formula, space group, theory, remark, ΔH_f [eV atom⁻¹]
CdHgZn₂Se₄, P4̄2m, HSE06, doubtful: it includes the strain energy of another functional's geometry, -0.69